When a Si atom (bonded to 4 H, and to 3 Ru of the surface) of intact adsorbed SiH3 on H_fcc/Ru(0001) at θ_H = 1 (areal coverage of 0.99 per square nanometer) is calculated with r²SCAN+rVV10 (remark: a bond of the surface opens), the shortest Si-H bond distance is 1.49 Å, the length of the longest silicon–hydrogen bond is 1.71 Å, the d_min(Si_ads–Ru_surf) is 2.42 Å, the longest adsorbate–surface Si–Ru bond is 2.92 Å and the vertical distance above the highest heavy atom of the adsorbate-free surface is 2.2 Å.
We ran r²SCAN+rVV10 on a Si atom (in SiH3; bonded to 3 H, and to S of the surface) of the adsorbed product of the step S-H* + SiH3(NiPr2) → S-SiH3* + HNiPr2 on zinc-blende ZnS(110) with mixed molecular and dissociated H2S, one per top Zn, one third as SH and H (areal coverage of 0.82 per square nanometer) (remark: the surface is metastable, as it has a lower form; the product may have lower forms) and found that its shortest Si-H bond distance is 1.48 Å, its length of the longest silicon–hydrogen bond is 1.49 Å, its r(Si_ads–S_surf) is 2.12 Å and its vertical distance above the highest heavy atom of the adsorbate-free surface is 1.4 Å.